r2SCAN+rVV10 gives AuInSe2 [I-42m] a density of 7.02 g/cm^3, an energy above the lowest-energy combination of other phases of 11 meV per atom and an atomisation energy per atom of 3.37 eV per atom.
r2SCAN predicts that ZrAuGa [P-6m2] has a density of 10.70 g/cm^3, an energy above the lowest-energy combination of other phases of -38 meV per atom, an atomisation energy per atom of 4.66 eV per atom and a total density of states (TDOS) at E$_F$ of 0.30 per eV per atom.
r2SCAN gives YMoN3 [C2/c] a density of 5.06 g/cm^3, an energy above the lowest-energy combination of other phases of -63 meV per atom and an atomisation energy per atom of 5.94 eV per atom.
r2SCAN gives CaCuSn [F-43m] a density of 5.24 g/cm^3, an energy above the lowest-energy combination of other phases of 138 meV per atom, an atomisation energy per atom of 3.44 eV per atom and a total density of states (TDOS) at E$_F$ of 0.79 per eV per atom.